Computed values

| Formula | Space group | Case | experiment | Theory | Remark | Result |
|---|---|---|---|---|---|---|
| YNb3C3 | P-6m2, No. 187 | +1.5% biaxial strain in the (0001) plane | - | WC | - | density of states within about 0.2 eV of the Fermi energy 1.014 states/eV per atom |
| HgS | Cmcm | - | - | r²SCAN+rVV10 | - | density of states within about 0.2 eV of the Fermi energy 0.311 states/eV per atom; avg. Fermi velocity vF 6.773 10⁵ m/s |
| HfCo3P2 | P6/mmm, No. 191 | - | - | r2SCAN | - | density of states within about 0.2 eV of the Fermi energy 0.629 states/eV per atom; spin polarization near the Fermi level 48.50 %; largest single-site spin moment (m_max) 0.489 Bohr magnetons |
| HfVO4 | P4/mmm, No. 123 | at 6 GPa | - | PBE | - | density of states within about 0.2 eV of the Fermi energy 0.278 states/eV per atom; spin polarization near the Fermi level 100 %; largest single-site spin moment (m_max) 1.223 Bohr magnetons |
| L12 Pt3Ga | - | +1.5% uniaxial strain along [111], other dimensions held | - | PBEsol | - | density of states within about 0.2 eV of the Fermi energy 0.646 states/eV per atom; avg. Fermi velocity vF 3.479 10⁵ m/s; strain energy Es 3.902 meV atom⁻¹; axial stress under uniaxial loading (tensile positive) 5.598 GPa |
| NiCuAl2 | P4/mmm | - | - | PW91 | - | density of states within about 0.2 eV of the Fermi energy 0.234 states/eV per atom; avg. Fermi velocity vF 8.873 10⁵ m/s |
| La | Im-3m, No. 229 | at 2 GPa | - | PBE | - | density of states within about 0.2 eV of the Fermi energy 2.650 states/eV per atom; avg. Fermi velocity vF 3.266 10⁵ m/s |
| NiSi2 | Fm-3m | - | - | PW91 | - | density of states within about 0.2 eV of the Fermi energy 0.305 states/eV per atom; avg. Fermi velocity vF 6.907 10⁵ m/s |
| half-Heusler MnPtSb | - | - | - | r2SCAN | - | density of states within about 0.2 eV of the Fermi energy 0.300 states/eV per atom; avg. Fermi velocity vF 8.151 10⁵ m/s; spin polarization near the Fermi level 41.98 %; VRH shear modulus G 36.40 GPa; Young's modulus (Voigt–Reuss–Hill average) 99.08 GPa; elastic modulus C11 154.0 GPa |
| NbReS2Se2 | P-6m2, No. 187 | +2% uniaxial strain along [1-100], other dimensions held | - | SCAN | - | density of states within about 0.2 eV of the Fermi energy 0.648 states/eV per atom |
| Ta5CN4 | R-3m, No. 166 | at 3 GPa | - | PBE | - | density of states within about 0.2 eV of the Fermi energy 0.371 states/eV per atom |
| CoAuCu2Sn4 | P2/m, No. 10 | -2% biaxial strain in the (001) plane | - | LDA | - | density of states within about 0.2 eV of the Fermi energy 0.507 states/eV per atom |
| Zr2TiVSi4 | Pmm2, No. 25 | at 3 GPa | - | r2SCAN | - | density of states within about 0.2 eV of the Fermi energy 0.466 states/eV per atom |
| rock-salt TaC | Fm-3m, No. 225 | - | C11 = 595 GPa (B1, single crystal, ultrasonics), C12 = 150 GPa (B1, single crystal, neutron data), C44 = 190 GPa (B1, single crystal, neutron data) | PBEsol | - | density of states within about 0.2 eV of the Fermi energy 0.313 states/eV per atom; avg. Fermi velocity vF 9.596 10⁵ m/s; elastic modulus C11 777.2 GPa; elastic modulus C12 131.5 GPa; elastic modulus C44 183.8 GPa |
| SrTi2ZrO6 | P4/mmm, No. 123 | - | - | PBE | - | density of states within about 0.2 eV of the Fermi energy 0.479 states/eV per atom |
| Hf3Zr4Sn | Pmm2, No. 25 | - | - | RPBE | - | density of states within about 0.2 eV of the Fermi energy 0.956 states/eV per atom |
| GaNbSe4 | P2/m, No. 10 | on the lattice of GaNbS4 | - | PBE+D3(BJ) | - | density of states within about 0.2 eV of the Fermi energy 0.350 states/eV per atom |
| Fe4Co3 | R-3m, No. 166 | at 2.5 GPa | - | PBE | - | density of states within about 0.2 eV of the Fermi energy 1.141 states/eV per atom; spin polarization near the Fermi level -55.03 %; largest single-site spin moment (m_max) 2.551 Bohr magnetons |
| PtCu | P-6m2 | - | - | PBE | doubtful | density of states within about 0.2 eV of the Fermi energy 0.445 states/eV per atom |
| HgSnSTe | P4/mmm, No. 123 | at 1.5 GPa | - | LDA | - | density of states within about 0.2 eV of the Fermi energy 0.362 states/eV per atom; avg. Fermi velocity vF 7.246 10⁵ m/s |
| PdNb2S6 | - | 2D sheet, +1% biaxial strain in its plane | - | PBEsol | - | density of states within about 0.2 eV of the Fermi energy 0.156 states/eV per atom; strain energy Es 1.960 meV atom⁻¹; average in-plane stress (tensile positive) 1.138 N/m |
| AlB2-type ScB2 | P6/mmm, No. 191 | -1.5% uniaxial strain along [1-100] | - | optB86b-vdW | - | density of states within about 0.2 eV of the Fermi energy 0.311 states/eV per atom; avg. Fermi velocity vF 5.976 10⁵ m/s; strain energy Es 3.576 meV atom⁻¹; axial stress under uniaxial loading (tensile positive) -7.575 GPa |
| GaBNSb | Pmm2, No. 25 | at 6 GPa | - | rev-vdW-DF2 | - | density of states within about 0.2 eV of the Fermi energy 0.245 states/eV per atom |
| perovskite-type Mn4C | Pm-3m | on the lattice of Mn4N | - | PBEsol | doubtful: the run may have ended in a false, metastable or unconverged electronic or spin state | density of states within about 0.2 eV of the Fermi energy 1.299 states/eV per atom; largest single-site spin moment (m_max) 0.000 Bohr magnetons |
| TiCoSi4 | Amm2, No. 38 | - | - | PBEsol | - | density of states within about 0.2 eV of the Fermi energy 0.559 states/eV per atom |
| hcp Ta | P63/mmc, No. 194 | - | - | rSCAN | - | density of states within about 0.2 eV of the Fermi energy 1.222 states/eV per atom; avg. Fermi velocity vF 5.070 10⁵ m/s |
| NiZnInBi | P3m1, No. 156 | - | - | LDA | - | density of states within about 0.2 eV of the Fermi energy 0.380 states/eV per atom; avg. Fermi velocity vF 8.262 10⁵ m/s |
| B2 CoFe | - | - | ordered moment = 2.9 μB (for Fe, ordered alloy, neutron diffraction and magnetometer) | MS2 | - | density of states within about 0.2 eV of the Fermi energy 0.472 states/eV per atom; avg. Fermi velocity vF 5.270 10⁵ m/s; spin polarization near the Fermi level -39.37 %; largest single-site spin moment (m_max) 2.953 Bohr magnetons |
| AgCuIn4 | I422, No. 97 | -1% biaxial strain in the (110) plane | - | PBEsol | - | density of states within about 0.2 eV of the Fermi energy 0.374 states/eV per atom; ⟨σ∥⟩ (tension positive) -0.712 GPa |
| PtBi | P63/mmc, No. 194 | on the lattice of MnBi | - | PBEsol | - | density of states within about 0.2 eV of the Fermi energy 0.444 states/eV per atom; avg. Fermi velocity vF 8.934 10⁵ m/s |
| Ga3AlN3P | P3m1 | +0.75% biaxial strain in the (0001) plane | - | r²SCAN+D3(BJ) | - | density of states within about 0.2 eV of the Fermi energy 0.054 states/eV per atom |
| CrVO3 | R3c, No. 161 | +4.5% shear strain between [1-100] and [11-20] | - | LDA | - | density of states within about 0.2 eV of the Fermi energy 0.506 states/eV per atom; spin polarization near the Fermi level -99.99 %; largest single-site spin moment (m_max) 2.246 Bohr magnetons |